hexagonal perovskite Ba₅Nb₄O₁₅ / Boltzmann equation in r2SCAN / relative coherence contribution to the lattice thermal conductivity at 300 K (BTE, r2SCAN) 19.65 % / lattice thermal conductivity anisotropy ratio κ_max/κ_min at 300 K (BTE, r2SCAN) 1.44 / lowest directional κL at 300 K (r2SCAN) 2.04 W m-1 K-1 / r2SCAN BTE mode-averaged phonon linewidth normalized by frequency at 300 K 2.77 % / isotropic average of the lattice thermal conductivity tensor at 300 K (Boltzmann transport, r2SCAN meta-GGA) 2.63 W m-1 K-1
Be₄Se₃S [P4̄m2, No. 115] / r2SCAN+rVV10 / modulus of elasticity in shear 60 GPa / E 146 GPa
Cs₂SbBr₅ [I4mm, No. 107] / r2SCANh / V/N 41.4 Å3/atom
ScGeTe₄ [Cmc2₁, No. 36] / Boltzmann equation in r2SCAN+rVV10 / relative coherence contribution to the lattice thermal conductivity at 300 K (BTE, r2SCAN) 3.22 % / r2SCAN BTE mode-averaged phonon linewidth normalized by frequency at 300 K 1.68 %
MnCu₄Sn [F4̄3m, No. 216] / DFT (r2SCAN) / V/N 13.8 Å3/atom
Sr₂Hf₇O₁₆ [R3̄, No. 148] / r2SCAN+rVV10 / formation energy -3.80 eV atom⁻¹
SrOsSi [P4/nmm, No. 129] / DFT (r2SCAN) / √⟨v_F²⟩ 3.24 10⁵ m/s / Drude plasma frequency for E ∥ a 2.47 eV / plasma frequency for light polarized along b 2.47 eV / Drude plasma frequency for E ∥ c 0.68 eV
dolomite-type CaSn(BO₃)₂ / hybrid DFT (HSE06) / κL along a at 300 K (HSE06, BTE) 12.63 W m-1 K-1 / phononic thermal conductivity κph parallel to the crystallographic b axis at 300 K from the BTE at the HSE06 level 12.63 W m-1 K-1 / lattice part of the thermal conductivity parallel to c at 300 K (Boltzmann transport theory, HSE06 hybrid DFT) 7.21 W m-1 K-1 / mean free path above which phonons carry half of the heat at 300 K (Boltzmann transport, HSE06) 50.5 nm / average lattice thermal conductivity without isotope scattering at 300 K from the Boltzmann transport equation using HSE06 11.13 W m-1 K-1 / fractional four-phonon scattering rate Γ4/Γ_tot of heat-carrying phonons at 300 K from the HSE06 Boltzmann transport equation (BTE) 4.2 %